Within r2SCAN+rVV10, a C atom (in C2H7NSi; bonded to 3 H and N; one of 2 alike) of the adsorbed product of the step O-H* + O-SiH(NMe2)2* → (O)2SiH(NMe2)* + HNMe2 (earlier: SiH(NMe2)3 binds at O-H and loses NMe2 as HNMe2) on a-InGaZnO4 functionalized with OH at 6.9 groups/nm² (areal coverage of 0.86 per square nanometer) (remark: one small patch, and a learned potential made the glass; the surface is metastable, as it has a lower form; the product may have lower forms) is found to have a min. C-H bond distance of 1.09 Å, a max. C-H bond distance of 1.10 Å, an internuclear distance of the carbon-nitrogen bond of 1.46 Å and a height h above the top non-H atom of the adsorbate-free slab of 1.1 Å.

Within DD-PBE0, a-In-Ga-Zn-O (In:Ga:Zn = 3:1:2) containing an F_i defect (remark: a learned potential made the glass; not checked against measurements; a lower hop is often missed; one hop doesn't show how mobile it is) is found to have a standard deviation over sites of the lowest single-hop barrier for F migration, charge -1 of 0.46 eV.

Within PBEsol on HSE06 geometries, La on Zr's site next to Sc on Hf's site in HfZrO4 (Pc) (polar orthorhombic phase, Hf and Zr in alternate (001) planes, charge -1, spin 1/2, about C1 symmetry) (remark: this charge is never the stable one) is found to have a net spin magnetization summed over all Hf sites of 0.01 electrons, a net spin magnetization summed over all La sites of 0.04 electrons, a net spin magnetization summed over all O sites of 0.98 electrons, a net spin magnetization summed over all Sc sites of -0.01 electrons and a net spin magnetization summed over all Zr sites of -0.01 electrons.

Within harmonic transition-state theory on r2SCAN+rVV10//rev-vdW-DF2, the reaction Mo(CH3)Cl4* + H* → MoCl4* + CH4* on Mo(111) (remark: the same calculation in rev-vdW-DF2 missed its lab check on barriers; the path may rise further; only an estimate, as no saddle converged; further bonds break past the saddle) is found to have a base-10 logarithm of the per-site reverse rate constant in s⁻¹ at 300 °C and unit coverages of 13.1.

Within HSE06, the complex formed by a Ge dopant on a Si site and a Sn dopant on a Si site (Ge_Si–Sn_Si) in low quartz (SiO2) (total magnetization (μB): 0 for q = 0, 1 for q = -1) (remark: the same atoms are lower as another defect; one vibration describes it poorly; such values missed their lab check) is found to have a Huang–Rhys S of the final charge state 0 after a vertical transition at the geometry of charge state -1 of 83, an effective phonon energy ħΩ in charge state 0, along the 0/-1 configuration coordinate of 21 meV, a Huang–Rhys S of the final charge state -1 after a vertical transition at the geometry of charge state 0 of 47, an effective phonon energy ħΩ in charge state -1, along the 0/-1 configuration coordinate of 26 meV and a photoluminescence linewidth at 0 K for recombination of a valence-band hole with the defect in charge state -1 of 0.64 eV.

Within HSE06 on r2SCAN geometries, an O atom (bonded to 1 Ga and 3 Zn; 3.01 Å from the defect) at interstitial H (charge +1; as a hydroxyl; nearest metals Ga at 2.4 Å, Zn at 2.7 Å, Ga at 2.8 Å, Zn at 2.8 Å and Ga at 3.4 Å) in amorphous gallium zinc oxide with an atomic Ga:Zn ratio of 1:1 (remark: such values missed their lab check; a learned potential made the glass) is found to have a ¹⁷O quadrupole coupling C_Q (eQV_zz/h) of 2.64 MHz.

Within PBEsol on HSE06 geometries, Te on P's site next to interstitial H in zinc-blende GaP (F-43m) (charge +1, spin 1/2, about Cs symmetry, nucleus: Ga with 4 P at 2.36 to 2.62 Å, with the most spin) (remark: this charge is never the stable one) is found to have a Voronoi spin population of the atom of 0.220 electrons.

The band of the Mo-O stretch of O bonded to Mo and Ti (mixed with the Ti-O stretch of O bonded to Mo and Ti; the lower in wavenumber of 2 such; one mode per cell) at the reacting site after the step MoO2Cl2 → MoO2Cl* + Cl* on clean TiN(100) (in-plane cell area of 1.2 nm²) was studied in rev-vdW-DF2 (remark: such values missed their lab check in r2SCAN+rVV10; the product may have lower forms), where its harmonic vibrational frequency equals 700 1/cm.

The complex formed by an As dopant on a N site and a Ca dopant on a Ga site (As_N–Ca_Ga) in wurtzite GaN (P63mc, #186) (ground-state configuration in each charge state) was studied in DD-r2SCAN (remark: not checked against measurements), where its (+/2+) charge transition level above the VBM equals 0.77 eV, its pressure coefficient of the energy separation from the VBM up to the (+2/+1) level equals 5 meV/GPa and its pressure coefficient of the (+2/+1) transition level relative to the conduction band, as depth below the CBM equals 33 meV/GPa.

Within optB88-vdW//rev-vdW-DF2, the reaction Zr(C2H5)Cp2Cl* + H* → ZrCp2Cl* + C2H6* on Al-terminated D023-ZrAl3(110) (remark: this method puts whole depositions too far uphill) is found to have a ΔrE for separately adsorbed species of -0.84 eV.

Within PBEsol, the complex formed by a C dopant on a S site and a S-site vacancy (C_S–V_S) in 2H-WS2 (P63/mmc, #194) (2H polytype, at the measured lattice, charge 0, C3v symmetry, local vibrational mode: the highest of 2, 2-fold degenerate) is found to have a harmonic frequency of 768 1/cm.

Within ωB97M-V/SMD//B3LYP-D4, the aqueous cleavage of the Sn-O bond of SnF3-OSi(OH)3 (a cluster model of a silicate of Sn) by HF2⁻ (3 further explicit waters, etchant at 1 mol/L, a path on which the metal first binds the new group) (remark: this method missed its lab check; the change with temperature is unreliable; the metal has fewer neighbors than in many solids, so may react far more easily than its film; the metal may hold too few waters; ωB97M-V's barriers on metals are below measured ones; forms with a further bridge, which can be much lower, were left out) is found to have a ΔG‡(80 °C, largest rise from reactants or any earlier minimum) of 51.8 kJ/mol and a common logarithm of the transition-state theory (TST) rate per bond per second in 1 molar etchant at 80 °C of 5.2.

Within HSE06, the complex formed by an Al dopant on a Hf site and a F dopant on an O site (Al_Hf–F_O) in ferroelectric orthorhombic HfO2 (charge -1, spin 1/2, on the O site with 3 Hf at a mean 2.10 Å, about C1 symmetry, nucleus: Hf with 7 O at 2.05 to 2.23 Å, 3.42 Å from the atom with the most spin) (remark: hardly checked against measurements for such a metal; this charge is never the stable one; the electron may be partly the host's own; the orbital term is left out, and may be large; the isotropic part lacks core polarization) is found to have a ¹⁷⁷Hf isotropic hyperfine parameter a_iso of 32.6 MHz and a dipolar ¹⁷⁷Hf hyperfine coupling constant T (A∥ = a_iso + 2T) of -0.90 MHz.

Within r2SCAN ΔSCF on r2SCAN+rVV10 geometries, a surface O atom (bonded to H and Al, and to Al of the adsorbate; 0.2 Å above the adsorbate-free surface's top heavy atom) beside the adsorbed product of the step O-AlMeCl* + O3 → O-AlCl(CH2-OOOH)* (earlier: AlMe2Cl monomer binds at O-H and loses Me as CH4) on hydroxylated α-Al2O3(0001) surface with 15.3 bridging OH groups per nm² (areal coverage of 0.73 per square nanometer) (remark: its lab check passed, but had no case like this; the product may have lower forms) is found to have an O 1s BE (vs. E_vac of the adsorbate-free surface, one-point calibration to experiment) of 536.71 eV, an oxygen 1s core-electron binding energy shift (ΔCEBE) from the same level in the substrate of 2.47 eV, an initial-state contribution to the O 1s core-level shift relative to the substrate peak of 1.86 eV and an O 1s XPS shift due to final-state effects, measured from the substrate's own peak of 0.61 eV.

Within PBEsol, randomly distributed Nb_Ru substitutional defects in hexagonal Ru (P63/mmc, #194) (3.1 for every 100 atomic sites of the perfect crystal) is found to have a typical Nb–Nb nearest-neighbor distance of 3.72 Å, a typical dNN(Nb→Ru) of 2.66 Å and a typical Ru–Ru nearest-neighbor distance of 2.62 Å.

A Mn dopant on an Al site (Mn_Al) in normal spinel MgAl2O4 was studied in HSE06, where its nearest-neighbour distance dNN of Mn (neighbour: O), charge +1 equals 1.89 Å, its distance of the Mn atom from the lattice site, charge +1 equals 0.00 Å, its nearest-neighbour distance dNN of Mn (neighbour: O), charge -1 equals 2.12 Å and its distance of the Mn atom from the lattice site, charge -1 equals 0.00 Å.